{"formula": "Ga3InN4", "sg": "P-43m, #215", "xc": "r2SCAN meta-GGA", "remark": "no self-trapped carrier was found", "self-trapping energy E_ST of a hole [eV]": 0.00}
{"formula": "AlLiMg2S4", "sg": "Pmn2_1, #31", "xc": "r2SCAN meta-GGA", "self-trapping energy E_ST of a hole [eV]": 0.47, "hole polaron level above the VBM [eV]": 1.57}
{"formula": "InK9N60Rb10", "sg": "P1, #1", "xc": "r2SCAN+rVV10", "self-trapping energy E_ST of a hole [eV]": 1.21, "hole polaron level above the VBM [eV]": 2.45}
{"formula": "YF3", "sg": "P-3c1", "xc": "r2SCAN meta-GGA", "self-trapping energy E_ST of a hole [eV]": 1.52, "hole polaron level above the VBM [eV]": 4.42}
{"formula": "F6InP", "sg": "R-3, #148", "xc": "r2SCAN meta-GGA", "self-trapping energy E_ST of a hole [eV]": 1.90, "hole polaron level above the VBM [eV]": 4.24}
{"formula": "B2FNO", "sg": "Cmcm, #63", "xc": "r2SCAN+rVV10", "self-trapping energy E_ST of a hole [eV]": 0.18, "hole polaron level above the VBM [eV]": 0.68}
{"formula": "β-gallium oxide", "sg": "C2/m, #12", "xc": "r2SCAN meta-GGA", "self-trapping energy E_ST of a hole [eV]": 0.68, "hole polaron level above the VBM [eV]": 1.84}
{"formula": "Na3O5Re", "sg": "P3_121, #152", "xc": "r2SCAN meta-GGA", "self-trapping energy E_ST of a hole [eV]": 1.22, "hole polaron level above the VBM [eV]": 2.74}